Computed values

When the reaction ZnEt2 → ZnEt* + Et* (ZnEt2 = diethylzinc) at a full inhibitor layer of butanethiol (bound by BuSH → C4H9S* + ½ H2; 5.9 per nm²), less one molecule per cell, on bare Mo(110) (1.54 nm² cell, gas at 10 Pa) is calculated with transition-state theory on optB88-vdW//r2SCAN+rVV10 (remark: not checked against measurements; from a constrained structure, not a true saddle; the top may be a constrained point on the way into the layer; with estimated vibrations), the decadic logarithm of the rate coefficient in s⁻¹ for reaction out of the adsorbed state at 250 °C is 7.8.
We ran transition-state theory on rev-vdW-DF2//r2SCAN+rVV10 on the reaction RuO4 → RuO2* + O* + O* on clean TiC(100) (in-plane cell area 1.21 nm², pressure of the gas 10 Pa) (remark: this method missed its lab check on sticking probabilities; a structure isn't fully relaxed; its electronic state is in doubt; the path was followed in a higher electronic state) and found that its decadic logarithm of the rate coefficient in s⁻¹ for reaction out of the adsorbed state at 250 °C is 3.5.
We ran transition-state theory on HSE06-D3(BJ)//r2SCAN+rVV10 on the reaction HfCl4 → HfCl3* + Cl* at a full inhibitor layer of benzoic acid (bound by PhCOOH + OH* → C7H5O2* + H2O; 5.0 per nm²), less one molecule per cell, on amorphous HfO2 with 6.7 OH per nm² (1.19 nm² cell, gas at 10 Pa) (remark: not checked against measurements; from a constrained structure, not a true saddle; one patch of a glass that a learned potential made; the top may be a constrained point on the way into the layer; with estimated vibrations) and found that its decadic logarithm of the rate coefficient in s⁻¹ for reaction out of the adsorbed state at 250 °C is 5.0.
When the reaction O-H* + Ru(EtCp)(NC4H4) → O-Ru(EtCp)* + pyrrole (Ru(EtCp)(NC4H4) = (ethylcyclopentadienyl)(pyrrolyl)ruthenium) at a full inhibitor layer of (dimethylamino)trimethylsilane (bound by SiMe3(NMe2) + H* → SiC3H9* + C2H7N; 2.8 per nm²), less one molecule per cell, on non-crystalline SiO$_{2}$ with 4.1 surface OH groups per square nanometer (in-plane cell area 1.45 nm², pressure of the gas 10 Pa) is calculated with transition-state theory on optB88-vdW//r2SCAN+rVV10 (remark: not checked against measurements; from a constrained structure, not a true saddle; one patch of a glass that a learned potential made; the slab has a lower form; the top may be a constrained point on the way into the layer; with estimated vibrations), the decadic logarithm of the rate coefficient in s⁻¹ for reaction out of the adsorbed state at 250 °C is 2.4, the log10 of the reverse rate constant in s⁻¹ at 250 °C is 6.8 and the log10 of the reaction probability at 250 °C is -8.2.
When the reaction Hf(NMe2)4 → C8H23HfN4* + H* (by C-H scission; Hf(NMe2)4 = tetrakis(dimethylamido)hafnium) at a full inhibitor layer of acetone (bound by acetone → C3H5O* + ½ H2; 4.7 per nm²) on W(110) (clean surface) (in-plane cell area 1.48 nm², pressure of the gas 10 Pa) is calculated with transition-state theory on optB88-vdW//r2SCAN+rVV10 (remark: not checked against measurements; an unconfirmed saddle; with estimated vibrations), the decadic logarithm of the rate coefficient in s⁻¹ for reaction out of the adsorbed state at 250 °C is -8.7.
We ran transition-state theory on HSE06-D3(BJ)//r2SCAN+rVV10 on the reaction Si-H* + GeCl4 → Si-GeCl3* + HCl on Si(110) covered by a monolayer of hydrogen (one atom bound to each uppermost Si) (in-plane cell area 1.25 nm², pressure of the gas 10 Pa) (remark: r2SCAN+rVV10 missed its lab check on sticking probabilities; with estimated vibrations) and found that its decadic logarithm of the rate coefficient in s⁻¹ for reaction out of the adsorbed state at 250 °C is -10.3.
When the reaction O-H* + GaCl3 → O-GaCl2* + HCl on amorphous Al2O3 with 7.2 OH per nm² (1.11 nm² cell, gas at 10 Pa) is calculated with transition-state theory on HSE06-D3(BJ)//r2SCAN+rVV10 (remark: r2SCAN+rVV10 missed its lab check on sticking probabilities; includes a surface proton's move; one patch of a glass that a learned potential made; other bonds change too; the saddle covers only part of the step; the slab has a lower form), the decadic logarithm of the rate coefficient in s⁻¹ for reaction out of the adsorbed state at 250 °C is -0.2.
We ran transition-state theory on rev-vdW-DF2//r2SCAN+rVV10 on the reaction [C4H9S]* + HfCl4 → Cl* + [C4H9S]HfCl3 at a full inhibitor layer of butanethiol (bound by BuSH + OH* → C4H9S* + H2O; 5.8 per nm²), less one molecule per cell, on hexagonal La$_{2}$O$_{3}$(0001) surface with a hydroxyl density of 10.0 OH/nm² (in-plane cell area 1.20 nm², pressure of the gas 10 Pa) (remark: not checked against measurements; from a constrained structure, not a true saddle; other bonds change too; the slab has a lower form; the surface has many forms, and lower ones may exist; the true top may be higher; with estimated vibrations) and found that its decadic logarithm of the rate coefficient in s⁻¹ for reaction out of the adsorbed state at 250 °C is 0.9.